{"formula": "[WOCl2(OH)(H2O)2](aq)", "case": "distorted octahedral, doublet", "xc": "ωB97M-V/SMD//B3LYP-D4 with no outer waters", "minimum W–Cl Wiberg bond order": 0.61, "largest W–Cl Wiberg bond order": 0.72, "Wiberg bond index for W–O(oxido)": 1.88, "bond order between tungsten and coordinated OH⁻ from Wiberg analysis": 0.76, "lowest Wiberg index between tungsten and an aqua ligand": 0.21, "max. WBI(W–OH2)": 0.35}